First-principles data

## Ag at the Σ19 (116)[1-10] symmetric tilt grain boundary in bcc Mo, substituting for Mo, 1.63 solute atoms per nm²
PBEsol + Landauer transport results
remark: the same calculation in r2SCAN missed its lab check on pure metals' clean boundaries; may not be converged
increase in resistance-area product over the clean boundary: 0.045 fΩ m²
specific resistance (resistance × area): 0.865 fΩ m²
⟨R⟩, average electron reflection probability: 52.4 %
ballistic Landauer conductance per unit area: 0.6055 ×10¹⁵ S/m²

## Mo at the Σ9 (114)[1-10] symmetric tilt grain boundary in fcc Ir, substituting for Ir, 0.8 solute atoms per nm²
r²SCAN + Landauer transport results
remark: this method missed its lab check on pure metals' clean boundaries; a lower structure may exist; may not be converged
increase in resistance-area product over the clean boundary: 0.041 fΩ m²
specific resistance (resistance × area): 0.591 fΩ m²
⟨R⟩, average electron reflection probability: 54.7 %
ballistic Landauer conductance per unit area: 0.9253 ×10¹⁵ S/m²

## NiAl (CsCl structure) Σ3 (111)[1-10] STGB containing Mo substituted for Al, solute coverage of 3.52 nm⁻²
PBEsol + Landauer transport results
remark: the same calculation in r2SCAN missed its lab check on pure metals' clean boundaries; may not be converged
increase in resistance-area product over the clean boundary: 0.402 fΩ m²
specific resistance (resistance × area): 1.08 fΩ m²
⟨R⟩, average electron reflection probability: 54.0 %
ballistic Landauer conductance per unit area: 0.4990 ×10¹⁵ S/m²